Simulation summary

r2SCAN gives A15 V3As (1 1 0) (space group Pm-3n) (outermost layer As, subsurface V and, on the other side, outermost layer V, subsurface V and V) an avg. surface energy γs of 2.34 J m⁻² and an average isotropic surface stress (positive = tensile) of 2.7 N/m.
HSE06 gives substitutional Si on the La site in hexagonal lanthanum(III) oxide (space group P-3m1) a (1+/1-) thermodynamic transition level above the valence band edge of 4.65 eV and a (1+/1-) thermodynamic transition level below the conduction band edge of 0.65 eV.
HSE06 predicts that Co on Cu's site in Cu2Al2TeSe3 (space group C2) has a (1+/0) thermodynamic transition level above the valence band edge of 0.86 eV and a (1+/0) thermodynamic transition level below the conduction band edge of 1.23 eV.
r²SCAN with HSE06 band edges predicts that substitutional F on the O site in Zr3O3N2 (space group Cm) (site at 0.9 0 0.55, multiplicity 2, Wyckoff letter a) has a (1+/0) thermodynamic transition level above the valence band edge of 3.84 eV and a (1+/0) thermodynamic transition level below the conduction band edge of 0.04 eV.
r2SCAN gives a neutral Si vacancy defect in Zr4Co4Si7 (space group I4/mmm) (Wyckoff 8i, x = 0.41, y = 0, z = 0, silicon-rich growth) a formation energy before relaxation of 2.35 eV and a change in total magnetization of 0.0 Bohr magnetons.
r²SCAN with HSE06 band edges gives substitutional Zr on the La site in La2Ag2O2TeSe (space group P4mm) (Wyckoff position 1b at (0.5, 0.5, 0.6), most favourable chemical potential limit for the defect) a formation energy (EF = Eg/2) of 1.32 eV.
DD-RSH-CAM predicts that substitutional Zr on the Si site in hafnon (hafnium orthosilicate) has a (2-/3-) thermodynamic transition level above the valence band edge of 8.17 eV, a (2-/3-) thermodynamic transition level below the conduction band edge of 0.75 eV, a (3-/4-) thermodynamic transition level above the valence band edge of 8.42 eV and a (3-/4-) thermodynamic transition level below the conduction band edge of 0.50 eV.
HSE06 predicts that substitutional Si on the Hf site next to a F interstitial defect in monoclinic hafnium dioxide (remark: some electrons of Si_Hf–F_i(-3) may be the host's own; Si_Hf–F_i can rearrange into a lower defect; some electrons of Si_Hf(-2) may be the host's own; F_i can rearrange into a lower defect) has an E_bind (Fermi energy at the conduction band edge, energy released on pairing) of 0.07 eV.
DD-RSH-CAM gives a Ge-on-Ga antisite defect in AGGS (space group I-4) (remark: further charges may be stable) a (1+/1-) thermodynamic transition level above the valence band edge of 2.74 eV and a (1+/1-) thermodynamic transition level below the conduction band edge of 0.99 eV.
r²SCAN+rVV10 with HSE06 band edges gives a H vacancy defect in C11H10O3 (space group P21) (Wyckoff position 2a at (0.08, 0.06, 0.48), chemical potentials set by the host's decomposition phases) (remark: further charges may be stable) a formation energy (EF = Eg/2) of 1.79 eV.
r²SCAN with HSE06 band edges gives Fe3Al2Si3 (space group P-1) a p-type Fermi-level pinning energy relative to the valence band maximum of -0.03 eV and an EC − EF at the n-type dopability limit of 0.53 eV.
r2SCAN predicts that BaBi2O5 (0 1 0) (space group Cmcm) (outermost layer 3 O, subsurface 2 Bi) has an electron work function of 4.7 eV.
r²SCAN with HSE06 band edges gives substitutional Al on the Pb site in scrutinyite (lead(IV) oxide) (reservoirs: phases into which the host would decompose) a formation energy at the VBM for charge state +3 of -1.50 eV.
HSE06 gives 9R-barium ruthenate (10-14) (space group R-3m) (outermost layer a half layer of O, subsurface Ru, from the bulk band edges) an ionization potential of 5.0 eV.
r2SCAN gives a self-trapped hole in hexagonal Ga2S3 (space group P61) a self-trapping energy of 0.14 eV, a trap level above the valence band edge of 0.69 eV and a structural distortion energy ΔE_dist of 0.55 eV.
r2SCAN gives HfSi2O6 (1 1 0) (space group C2/c) (outermost layer O, subsurface HfO, from the bulk band edges) an ionization potential of 7.5 eV.
r²SCAN with HSE06 band edges gives substitutional Co on the Ga site in orthorhombic AGS (in the growth environment that most promotes this defect) a formation energy at the VBM for charge state +2 of 0.79 eV, a formation energy at the VBM for charge state +1 of 0.47 eV, a formation energy at the VBM for charge state 0 of 0.71 eV, a formation energy at the VBM for charge state -1 of 1.67 eV and a formation energy at the VBM for charge state -2 of 4.75 eV.
HSE06 gives substitutional W on the Sb site in Ba4Sb6O19 (space group I23) (remark: further charges may be stable) a (1+/0) thermodynamic transition level above the valence band edge of 2.03 eV and a (1+/0) thermodynamic transition level below the conduction band edge of 0.75 eV.
r²SCAN+rVV10 gives a neutral O vacancy defect in claudetite I (diarsenic trioxide) (in the oxygen-rich limit, 4e position at fractional coordinates 0.14, 0.22, 0.57) a formation energy E_f of 3.1 eV.
r²SCAN+U gives the (010) surface of TaMoO4 (space group Cmmm) (ending in O over TaMoO2) a mean of the two principal surface stresses (tension positive) of 0.6 N/m.
r²SCAN+U gives the (100) surface of Ba3CrO5 (space group I4/mcm) (ending in Ba over 2 O) (remark: The ionisation energy lies outside the usual range, so it may be wrong) a sphere-integrated magnetic moment of the topmost chromium atoms of 1.51 Bohr magnetons.
In experiments on CaB2O4 (Pccn), the density is 2.88 g/cm³ (calciborite). r2SCAN predicts that calciborite (calcium metaborate) has a hull distance of 0.0 meV atom⁻¹, an E_coh per atom of 6.62 eV/atom and a calculated density of 2.88 g/cc.
r²SCAN+U predicts that SrNi2Fe(PO4)3 (0 1 0) (space group Imma) (outermost layer a half layer of O, subsurface a half layer of SrPO2, a half layer of O and NiO2) has a calculated surface bandgap Eg of 1.63 eV.
r2SCAN gives AgRuO3 (01-12) (space group R-3) (outermost layer O, subsurface Ru, from the bulk band edges) an ionization potential of 6.1 eV.